Calculated properties

| formula | system | theory | remark | work function of the uncoated surface [eV] |
|---|---|---|---|---|
| pristine Ir(111) | ordered monolayer of the phosphonic acid C6H6F9O3P (R-PO(OH)2 → RPO3H* + ½ H2, R = 1H,1H,2H,2H-perfluorohexyl), 2.62 molecules per nm², 1 per cell | r2SCAN+rVV10 on rev-vdW-DF2 geometries | not checked against measurements | 5.65 |